DFT results

When BaSnO3 (perovskite) (biaxially strained (110) film, ε = 0%, space group C2/m, pseudo-cubic frame with a ≤ b) is calculated with GGA-PBEsol (remark: the same calculation in r2SCAN+rVV10 missed its lab check; its symmetry isn't settled; the gap is narrow, which makes responses unsure; r2SCAN+rVV10 missed a lab check of how strain shifts anatase's soft mode), the fractional soft-mode contribution to ε_ion along a is 0.28, the soft-mode fraction of the ionic dielectric tensor component ε_ion,bb is 0.13 and the soft-mode dielectric strength normalised to the sum over all polar phonons (E ∥ c) is 0.38. We ran r2SCAN with a full core hole on an O atom (neighbours Zn at 1.98 Å (which has 4 O), Zn at 2.00 Å (4 O), In at 2.13 Å (6 O), Zn at 2.16 Å (5 O)) in amorphous In-Ga-Zn oxide (In:Ga:Zn = 4:2:3) (defect-free, quenched sample 4, 1 eV broadening, energy scale calibrated to ZnO's measured peak) (remark: such values missed their lab check; a learned potential made the glass) and found that its O K-edge onset energy (σ = 0.25 Mb) is 531.25 eV, its intensity-weighted mean energy of the O K-edge absorption (528–548 eV) is 538.59 eV, its O K-edge XANES peak energy (peak 1 of 3) is 534.4 eV, its O K-edge absorption peak energy (2nd of 3 peaks) is 538.8 eV and its O K-edge absorption peak energy (3rd of 3 peaks) is 542.0 eV. We ran ωB97M(2)//PBE0-D3(BJ) on the gas-phase reaction P(OMe)3 → PH(OMe)2 + HCHO (remark: not checked against measurements) and found that its one-step enthalpy of the transition state relative to the reactants at 298 K is 273.6 kJ mol⁻¹. We ran ωB97M-V//r2SCAN+rVV10 with a CCSD(T) cluster correction on the etch step (*CH2)2(*O)SiF + H(g) → (*CH2)(*O)SiHF + *CH2• (H• breaking the Si-C back bond, from the Si side; CH2 in place of two of the site's O neighbours) on hydroxylated α-cristobalite SiO2(101) surface with a single-silanol density of 4.9 OH/nm² (in-plane supercell area: 1.63 nm2) (remark: this method missed its lab check on barriers; semilocal DFT tends to lower or remove radicals' barriers) and found that its E(TS) − E(adsorbed state) is 0.88 eV, its E_TS relative to the separated reactants is 0.89 eV, its reverse reaction barrier is 0.71 eV and its overall barrier height, max(E_j − E_i) for state j after state i is 0.89 eV. When a Zn atom (bonded to 4 O; 3.66 Å from the defect) at interstitial H (charge -1; as a hydroxyl; nearest metals Zn at 2.4 Å, In at 2.6 Å, In at 3.0 Å, Ga at 3.2 Å and Ga at 3.2 Å) in a-InGaZnO4 at a low density of 5.24 g/cm³ is calculated with LAK on r2SCAN geometries (remark: such values missed their lab check; a learned potential made the glass; metals trap two of the electrons, and in HSE06 such forms are almost never as stable as charge +1; includes a lasting rearrangement of the glass), the ⁶⁷Zn C_Q is 12.4 MHz. When gaseous Sn(OMe) (name: methoxotin) is calculated with ωB97M-V//ωB97X-D3(BJ), the Sn 5p weight in the hole orbital created by vertical ionization is 94 % and the √⟨r²⟩ of the orbital emptied upon vertical ionization is 1.9 Å. When gaseous Co(NMe2)2 (name: bis(dimethylamido)cobalt) is calculated with B2GP-PLYP-D3(BJ)//ωB97X-D3(BJ) (remark: not checked against measurements), the ionisation energy (vertical) is 7.15 eV. When the gas-phase ion-pair formation e⁻ + Mo(NMe2) → Mo⁺ + NMe2⁻ + e⁻ is calculated with r2SCAN-D4//ωB97X-D3(BJ) (remark: not checked against measurements), the thermochemical threshold at 0 K is 9.14 eV. When Ca2MgPd2 intermetallic (space group No. 71) (r2SCAN-relaxed structure, a < b < c) is calculated with r2SCAN+SOC, the ρ₀λ product along a (constant mean free path approximation) is 12.8 ×10⁻¹⁶ Ω m², the ρλ along the b axis at constant λ is 13.8 ×10⁻¹⁶ Ω m², the product of bulk resistivity and electron mean free path for current along c, with constant mean free path is 17.4 ×10⁻¹⁶ Ω m² and the ρ×λ figure of merit (constant mean free path, from the isotropic average of the conductivity tensor) is 14.4 ×10⁻¹⁶ Ω m². We ran RPBE-D3//r2SCAN+rVV10 on NH3 on fluorinated cubic bixbyite Y2O3(111) at 9.3 F nm⁻² (associative (non-dissociative) adsorption at 0.52 nm⁻²) (remark: not checked against measurements; one of several forms of this termination) and found that its E_ads (negative for stable adsorption) is -0.85 eV. When the gas-phase reaction Ru(CO)4(PEt3) → Ru(CO)4 + PEt3 is calculated with a collision-limit estimate on PBE0-D3(BJ) (remark: not checked against measurements), the upper-limit estimate of log10(k_∞ / s⁻¹) at T = 200 °C is -3.2, the upper-limit estimate of log10(k_∞ / s⁻¹) at T = 300 °C is 0.9 and the upper-limit estimate of log10(k_∞ / s⁻¹) at T = 400 °C is 3.7. We ran r²SCAN on S-for-Al substitution at the Σ9 (221)[1-10] STGB of CsCl-type NiAl (X_Al substitutional at the GB, distance to GB plane 2.5 Å, one X atom per 0.74 nm²) (remark: not checked against measurements) and found that its ΔE_seg from a substitutional site in bulk NiAl (negative = attractive) is -0.93 eV. When gaseous AlHFCl (name: chlorofluorohydridoaluminium) is calculated with PBE0-D3(BJ)//ωB97X-D3(BJ), the ionisation energy (vertical) is 11.95 eV and the AIE is 11.27 eV. We ran r²SCAN on an O atom (bonded to 2 In and 2 Zn; 2.69 Å from the defect) at an O vacancy (charge +2; the missing O was bonded to 1 In and 3 Zn; nearest metals Zn at 2.2 Å, Zn at 2.6 Å, In at 2.7 Å, Zn at 2.7 Å and Zn at 3.3 Å) in amorphous 3:1:1 indium-gallium-zinc oxide (remark: such values missed their lab check; a learned potential made the glass) and found that its ¹⁷O NMR quadrupolar coupling parameter C_Q is 5.04 MHz and its asymmetry parameter of the nuclear quadrupole interaction is 0.17. In the lab, CoSi (P213) shows a work function of 4.87 eV (polycrystal). We ran RPBE//rev-vdW-DF2 on the (310) surface of CoSi (space group P213) (outer planes as cut: Co/Si/Co/Co at depths of 0.0/0.3/0.4/0.5 Å) (remark: not checked against measurements) and found that its work function is 4.30 eV. We ran r2SCAN with HSE06 band edges on the As_i defect in rutile GeO2 (space group No. 136) (dopant-favourable growth limit, μ_As − μ_As(elemental) = 0 eV) (remark: a lower state may be missing; the guest may have taken a host atom's site; an unsure finite-size correction; not checked against measurements) and found that its E_form at the VBM (q = +5) is -4.27 eV.